Computed values

r2SCAN meta-GGA gives an O atom (bonded to 2 Ga and 1 Zn; to 1 In and 2 Ga without the defect; 3.92 Å from the defect) at interstitial H (charge -1; as a hydroxyl; nearest metals In at 2.6 Å, Ga at 2.6 Å, Ga at 3.1 Å, In at 3.3 Å and Ga at 3.4 Å) in amorphous InGaZnO4 of low density (5.53 g/cm³) (remark: such values missed their lab check; a learned potential made the glass; metals trap two of the electrons, and in HSE06 such forms are almost never as stable as charge +1) a quadrupole coupling C_Q of ¹⁷O of 4.79 MHz and a field-gradient asymmetry η of 0.71.